First-principles data

In3NP2 (No. 156), (0001) in-plane biaxial strain of +0.8%
functional: PBEsol
calculated energy gap: 0.00 eV

Mo5N3Nb (No. 156)
functional: PBEsol
formation energy per atom: -0.45 eV per atom

BiSbSn2Te5 (No. 1)
functional: r2SCAN
power reflection coefficient at 589 nm: 60.88 %
index of refraction n for 589 nm light: 3.928
extinction coefficient k at 589 nm: 3.984
index of refraction n for 193 nm light: 1.351
extinction coefficient k at 193 nm: 1.324

As2BaTa (No. 194)
functional: HSE06
electronic DOS in a window of about ±0.2 eV centered on the Fermi energy: 0.440 states/eV per atom